Computed values

formula, case, functional, remark, ΔH(298 K) relative to separated reactants [kJ mol⁻¹]
product complex of the gas-phase reaction Hf(CH3O)(MeCp)2(CH3) + C6H5OH → Hf(OC6H5)(MeCp)2(CH3) + CH3OH, "singlet; second reactant: a molecular model of a phenolic hydroxyl; surface modeled: an oxidised carbon mask, or a resist", PBE0-D3(BJ)//ωB97X-D3(BJ), not checked against measurements, -45.1